{"formula": "AlPd₂Pt", "sg": "P4/mmm", "xc": "DFT-r2SCAN", "C13 [GPa]": 175.4, "C33 [GPa]": 265.8, "C44 [GPa]": 100.1, "Poisson's ratio from the Hill-averaged bulk and shear moduli": 0.346, "longitudinal sound velocity v_l (polycrystalline) [km/s]": 4.905, "v_t (polycrystal) [km/s]": 2.378}
{"formula": "Mn₃MoHf₂", "sg": "R3̄m", "xc": "DFT-r2SCAN", "remark": "doubtful", "C13 [GPa]": 92.70, "C33 [GPa]": 302.6, "C44 [GPa]": 64.19, "largest atomic spin magnetic moment [Bohr magnetons]": 2.208, "Poisson's ratio from the Hill-averaged bulk and shear moduli": 0.270, "longitudinal sound velocity v_l (polycrystalline) [km/s]": 4.843}
{"formula": "9R-BaGeO₃", "xc": "BLYP", "C13 [GPa]": 27.30, "C33 [GPa]": 240.2, "C44 [GPa]": 35.11, "Poisson's ratio from the Hill-averaged bulk and shear moduli": 0.253, "longitudinal sound velocity v_l (polycrystalline) [km/s]": 5.299, "v_t (polycrystal) [km/s]": 3.046}
{"formula": "AlAuPd₂", "sg": "P4/mmm", "xc": "DFT-r2SCAN", "C13 [GPa]": 150.1, "C33 [GPa]": 198.0, "C44 [GPa]": 72.52, "Poisson's ratio from the Hill-averaged bulk and shear moduli": 0.366, "longitudinal sound velocity v_l (polycrystalline) [km/s]": 4.412, "v_t (polycrystal) [km/s]": 2.030}
{"formula": "LaRbSe₂", "sg": "R3̄m", "xc": "DFT-r2SCAN", "C13 [GPa]": 20.55, "C33 [GPa]": 52.67, "C44 [GPa]": 20.37, "Poisson's ratio from the Hill-averaged bulk and shear moduli": 0.253, "longitudinal sound velocity v_l (polycrystalline) [km/s]": 3.648, "v_t (polycrystal) [km/s]": 2.097}
{"formula": "alpha-MoB₂", "xc": "DFT-PBEsol", "C13 [GPa]": 245.1, "C33 [GPa]": 415.1, "C44 [GPa]": 164.9, "Poisson's ratio from the Hill-averaged bulk and shear moduli": 0.272, "longitudinal sound velocity v_l (polycrystalline) [km/s]": 8.548, "v_t (polycrystal) [km/s]": 4.782}
{"formula": "TiSHBr", "sg": "R3m", "xc": "rVV10", "C13 [GPa]": 11.22, "C33 [GPa]": 51.96, "C44 [GPa]": 8.23, "median ħω of optical transitions [eV]": 3.639, "Poisson's ratio from the Hill-averaged bulk and shear moduli": 0.280}
{"formula": "MgCd3Zn2Te6", "sg": "P3m1", "xc": "DFT-PBEsol", "C13 [GPa]": 28.29, "C33 [GPa]": 78.91, "C44 [GPa]": 12.17, "Poisson's ratio from the Hill-averaged bulk and shear moduli": 0.341, "longitudinal sound velocity v_l (polycrystalline) [km/s]": 3.390, "v_t (polycrystal) [km/s]": 1.666}
{"formula": "Ni₂TaIn", "sg": "P4/mmm", "case": "on the lattice of AlTaNi2", "xc": "DFT-r2SCAN", "C13 [GPa]": 285.8, "C33 [GPa]": 350.6, "C44 [GPa]": 151.7, "Poisson's ratio from the Hill-averaged bulk and shear moduli": 0.399}
{"formula": "Bi₂Ba₅OSe", "sg": "P4/mmm", "case": "on the lattice of Ba5Bi2OTe", "xc": "DFT-PBEsol", "C13 [GPa]": 16.39, "C33 [GPa]": 54.77, "C44 [GPa]": 16.80, "Poisson's ratio from the Hill-averaged bulk and shear moduli": 0.240, "longitudinal sound velocity v_l (polycrystalline) [km/s]": 3.118, "v_t (polycrystal) [km/s]": 1.824}
{"formula": "FeSb₂O₆", "sg": "P3̄1m", "xc": "DFT-r2SCAN", "C13 [GPa]": 63.89, "C33 [GPa]": 162.1, "C44 [GPa]": 53.48, "largest atomic spin magnetic moment [Bohr magnetons]": 3.746, "Poisson's ratio from the Hill-averaged bulk and shear moduli": 0.299, "longitudinal sound velocity v_l (polycrystalline) [km/s]": 5.884}
{"formula": "Sn₄PdNiOs₂Ta₄", "sg": "I4̄", "xc": "DFT-PBEsol", "C13 [GPa]": 131.9, "C33 [GPa]": 270.3, "C44 [GPa]": 79.88, "Poisson's ratio from the Hill-averaged bulk and shear moduli": 0.315, "longitudinal sound velocity v_l (polycrystalline) [km/s]": 4.693, "v_t (polycrystal) [km/s]": 2.441}
{"formula": "WC₂", "sg": "R3̄m", "xc": "DFT-PBEsol", "C13 [GPa]": 275.5, "C33 [GPa]": 710.5, "C44 [GPa]": 32.84, "Poisson's ratio from the Hill-averaged bulk and shear moduli": 0.386, "longitudinal sound velocity v_l (polycrystalline) [km/s]": 6.266, "v_t (polycrystal) [km/s]": 2.702}
{"formula": "NiTiGe", "sg": "P6̄m2", "xc": "DFT-r2SCAN", "C13 [GPa]": 106.7, "C33 [GPa]": 206.6, "C44 [GPa]": 81.82, "Poisson's ratio from the Hill-averaged bulk and shear moduli": 0.289, "longitudinal sound velocity v_l (polycrystalline) [km/s]": 6.171, "v_t (polycrystal) [km/s]": 3.362}
{"formula": "Al₃P₂As", "sg": "P3m1", "xc": "DFT (LDA)", "C13 [GPa]": 45.88, "C33 [GPa]": 163.9, "C44 [GPa]": 39.71, "Poisson's ratio from the Hill-averaged bulk and shear moduli": 0.275, "empirically estimated Vickers hardness [GPa]": 6.816, "longitudinal sound velocity v_l (polycrystalline) [km/s]": 7.088}
{"formula": "Cu₂Ni₃Ir", "sg": "P3̄m1", "xc": "DFT-r2SCAN", "C13 [GPa]": 126.6, "C33 [GPa]": 359.4, "C44 [GPa]": 70.71, "largest atomic spin magnetic moment [Bohr magnetons]": 0.797, "Poisson's ratio from the Hill-averaged bulk and shear moduli": 0.324, "longitudinal sound velocity v_l (polycrystalline) [km/s]": 5.218}
{"formula": "Sr₂SBr₂", "sg": "R3̄m", "xc": "rev-vdW-DF2", "C13 [GPa]": 10.88, "C33 [GPa]": 23.64, "C44 [GPa]": 7.26, "Poisson's ratio from the Hill-averaged bulk and shear moduli": 0.269}
{"formula": "SnMgO₂", "sg": "I4mm", "xc": "rev-vdW-DF2", "C13 [GPa]": 27.94, "C33 [GPa]": 80.40, "C44 [GPa]": 13.29, "Poisson's ratio from the Hill-averaged bulk and shear moduli": 0.337}
{"formula": "SrBa₂Sb₂", "sg": "P3̄m1", "xc": "DFT-r2SCAN", "C13 [GPa]": 18.19, "C33 [GPa]": 40.55, "C44 [GPa]": 16.24, "Poisson's ratio from the Hill-averaged bulk and shear moduli": 0.315, "longitudinal sound velocity v_l (polycrystalline) [km/s]": 3.084, "v_t (polycrystal) [km/s]": 1.603}
{"formula": "Hf2PtNiGe2", "sg": "R3m", "xc": "DFT-PBEsol", "C13 [GPa]": 104.0, "C33 [GPa]": 279.0, "C44 [GPa]": 72.54, "Poisson's ratio from the Hill-averaged bulk and shear moduli": 0.299, "longitudinal sound velocity v_l (polycrystalline) [km/s]": 4.677, "v_t (polycrystal) [km/s]": 2.504}
{"formula": "AlCuS₂", "sg": "P4₂/m", "xc": "DFT-r2SCAN", "C13 [GPa]": 4.47, "C33 [GPa]": 72.03, "C44 [GPa]": 4.14, "Poisson's ratio from the Hill-averaged bulk and shear moduli": 0.256, "longitudinal sound velocity v_l (polycrystalline) [km/s]": 3.002, "v_t (polycrystal) [km/s]": 1.720}
{"formula": "ordered Sr₀.₅Ca₀.₅SO₄", "sg": "R3̄", "xc": "DFT-PBEsol", "C13 [GPa]": 40.72, "C33 [GPa]": 68.44, "C44 [GPa]": 38.53, "Poisson's ratio from the Hill-averaged bulk and shear moduli": 0.298, "longitudinal sound velocity v_l (polycrystalline) [km/s]": 5.157, "v_t (polycrystal) [km/s]": 2.769}
{"formula": "HfScP₂", "sg": "R3̄m", "xc": "DFT-r2SCAN", "C13 [GPa]": 84.05, "C33 [GPa]": 206.7, "C44 [GPa]": 103.7, "Poisson's ratio from the Hill-averaged bulk and shear moduli": 0.230, "longitudinal sound velocity v_l (polycrystalline) [km/s]": 6.029, "v_t (polycrystal) [km/s]": 3.571}
{"formula": "AlPtRuTi", "sg": "I4̄m2", "xc": "DFT-PBEsol", "C13 [GPa]": 163.1, "C33 [GPa]": 336.2, "C44 [GPa]": 107.0, "Poisson's ratio from the Hill-averaged bulk and shear moduli": 0.296, "longitudinal sound velocity v_l (polycrystalline) [km/s]": 5.795, "v_t (polycrystal) [km/s]": 3.118}
{"formula": "Sr3Al", "sg": "P4/mmm", "xc": "DFT-r2SCAN", "C13 [GPa]": 13.83, "C33 [GPa]": 23.44, "C44 [GPa]": 13.60, "longitudinal sound velocity v_l (polycrystalline) [km/s]": 3.453, "v_t (polycrystal) [km/s]": 2.031, "Debye temperature from elastic constants [K]": 191.1}
{"formula": "ZnCsP", "sg": "P6̄m2", "xc": "BEEF-vdW", "C13 [GPa]": 6.86, "C33 [GPa]": 54.46, "C44 [GPa]": 13.22, "Poisson's ratio from the Hill-averaged bulk and shear moduli": 0.217, "longitudinal sound velocity v_l (polycrystalline) [km/s]": 3.778, "v_t (polycrystal) [km/s]": 2.271}
{"formula": "ZnSrS₂O₈", "sg": "P3̄", "xc": "DFT-PBEsol", "C13 [GPa]": 33.66, "C33 [GPa]": 91.42, "C44 [GPa]": 32.11, "Poisson's ratio from the Hill-averaged bulk and shear moduli": 0.211, "longitudinal sound velocity v_l (polycrystalline) [km/s]": 4.656, "v_t (polycrystal) [km/s]": 2.817}
{"formula": "Pb₅GaMn₆Zr", "sg": "P6̄m2", "xc": "DFT-PBEsol", "remark": "not the ground state", "C13 [GPa]": 45.78, "C33 [GPa]": 211.2, "C44 [GPa]": 43.56, "largest atomic spin magnetic moment [Bohr magnetons]": 2.447, "Poisson's ratio from the Hill-averaged bulk and shear moduli": 0.259, "longitudinal sound velocity v_l (polycrystalline) [km/s]": 4.143}
{"formula": "Nb2GaC", "sg": "R-3m", "xc": "DFT-HSE06", "C13 [GPa]": 112.2, "C33 [GPa]": 275.8, "C44 [GPa]": 49.40, "Poisson's ratio from the Hill-averaged bulk and shear moduli": 0.308, "longitudinal sound velocity v_l (polycrystalline) [km/s]": 6.025, "v_t (polycrystal) [km/s]": 3.175}
{"formula": "HgK₂SiSe₄", "sg": "I4̄2m", "case": "on the lattice of K2HgGeSe4", "xc": "DFT-PBEsol", "C13 [GPa]": 8.68, "C33 [GPa]": 70.81, "C44 [GPa]": 6.66, "Poisson's ratio from the Hill-averaged bulk and shear moduli": 0.295, "longitudinal sound velocity v_l (polycrystalline) [km/s]": 2.772, "v_t (polycrystal) [km/s]": 1.496}
{"formula": "Ca₄SbS₂Cl", "sg": "I4/mmm", "xc": "DFT-PBEsol", "C13 [GPa]": 17.64, "C33 [GPa]": 97.25, "C44 [GPa]": 23.44, "Poisson's ratio from the Hill-averaged bulk and shear moduli": 0.233, "longitudinal sound velocity v_l (polycrystalline) [km/s]": 5.295, "v_t (polycrystal) [km/s]": 3.126}
{"formula": "Pd₃MnLa₂P₄", "sg": "P4̄m2", "xc": "DFT-PBEsol", "remark": "not the ground state", "C13 [GPa]": 92.00, "C33 [GPa]": 193.9, "C44 [GPa]": 63.06, "largest atomic spin magnetic moment [Bohr magnetons]": 3.107, "Poisson's ratio from the Hill-averaged bulk and shear moduli": 0.311, "longitudinal sound velocity v_l (polycrystalline) [km/s]": 5.115}